Calculated properties

[HSE06 hybrid DFT] Lu2YbO4 (Fd-3m): calculated minimum direct band gap = 1.82 eV
[r2SCAN meta-GGA] PdTl2Se2 (Pbam): ρ = 8.55 g cm⁻³, decomposition energy (negative if stable) = 0 meV atom⁻¹, cohesive energy = 3.11 eV atom⁻¹, N(EF) = 0.04 per eV per atom
[r²SCAN+U] Ni5Te2O12 (R-3): formation enthalpy = -1.1 eV atom⁻¹
[r²SCAN+U] K2TiF6 (P-3m1): ρ = 3.07 g cm⁻³, decomposition energy (negative if stable) = -70 meV atom⁻¹ [expt.: density = 3.012 g/cm³ (relative density)]
[r2SCAN meta-GGA] TbHO (Pnma): ρ = 7.67 g cm⁻³, decomposition energy (negative if stable) = -32 meV atom⁻¹
[r²SCAN+rVV10] kagome potassium vanadium antimonide: ρ = 5.73 g cm⁻³, decomposition energy (negative if stable) = 25 meV atom⁻¹, cohesive energy = 3.60 eV atom⁻¹, N(EF) = 0.32 per eV per atom
[HSE06 hybrid DFT] BaCaBe4N4 (Cccm): calculated minimum direct band gap = 2.97 eV
[r2SCAN meta-GGA] ZrCu3F13 (Cm): formation enthalpy = -2.3 eV atom⁻¹
[r²SCAN+rVV10] MgPtO3 (R-3): magnetization M = 0.0 Bohr magnetons per atom
[r2SCAN meta-GGA] elpasolite InNaRb2F6: volume = 16 Å^3/atom
[DFT (PBE)] ZnPdZr2 (Fm-3m): volume = 19 Å^3/atom
[r²SCANh] Nowotny–Juza CdLiP: magnetization M = 0.0 Bohr magnetons per atom
[r2SCAN meta-GGA] MnNa2KH5 (I4/mcm): highest magnetic moment on any atom = 3.35 μ_B, net magnetization = 0.00 T, energy of the lowest non-ferromagnetic order relative to the ferromagnetic state = -59 meV per magnetic atom
[r²SCANh] LaPbO2Cl (I4mm): volume = 21 Å^3/atom
[r²SCAN+rVV10] NbTa2Cl7 (I4/mmm): volume = 24 Å^3/atom
[r²SCAN+U+rVV10] CrRbCl3 (P4/mbm): energy of the lowest non-ferromagnetic order relative to the ferromagnetic state = 8 meV per magnetic atom
[r2SCAN meta-GGA] Zn4KP3 (R-3m): shear modulus μ = 36 GPa, modulus of elasticity in tension = 89 GPa
[r²SCAN+rVV10] EuLiH3 (Pm-3m): calculated electronic band gap = 0.0 eV
[r2SCAN meta-GGA] lithium beryllium phosphate (I-4): ρ = 2.70 g cm⁻³, decomposition energy (negative if stable) = 12 meV atom⁻¹, cohesive energy = 5.56 eV atom⁻¹
[DFT (PBE)] ThAu2 (P6/mmm): magnetization M = 0.0 Bohr magnetons per atom
[r2SCAN meta-GGA] wurtzite-stannite MnCu2SiSe4: ρ = 5.03 g cm⁻³, decomposition energy (negative if stable) = 3 meV atom⁻¹, cohesive energy = 3.74 eV atom⁻¹
[HSEsol] Ag3NaTe2 (P-3m1): formation enthalpy = -0.3 eV atom⁻¹
[r²SCAN+rVV10] cesium tetraiodoaluminate (P6_3mc): formation enthalpy = -1.1 eV atom⁻¹
[r2SCAN meta-GGA] CeCs2O3 (Cmc2_1): volume = 24 Å^3/atom
[r2SCAN meta-GGA] CdAg6O8 (Fm-3m): calculated electronic band gap = 0.0 eV
[r²SCAN+rVV10] Mn2PN3 (P1): magnetization M = 0.0 Bohr magnetons per atom
[HSE06 hybrid DFT] Cr3FeS6 (R3): formation enthalpy = -0.9 eV atom⁻¹
[r2SCAN meta-GGA] Ti3BC (R-3m): shear modulus μ = 60 GPa, modulus of elasticity in tension = 160 GPa
[r²SCAN+U] VCs2F5 (P4/mmm): magnetization M = 0.0 Bohr magnetons per atom
[r²SCAN+rVV10] AuTe2Cl (Cmcm): formation enthalpy = -0.3 eV atom⁻¹
[r2SCAN meta-GGA] alpha-quartz silica (P3_221): ρ = 2.64 g cm⁻³, decomposition energy (negative if stable) = -390 meV atom⁻¹, cohesive energy = 6.47 eV atom⁻¹ [expt.: density = 2.65 g/cm³ (β-quartz (low-temperature form, trigonal), 293 K), cohesive energy = 1857 kJ/mol (α-quartz, 298 K, atomisation enthalpy at 25 °C)]
[DFT (PBE)] sodium alanate (C2/m): magnetization M = 0.0 Bohr magnetons per atom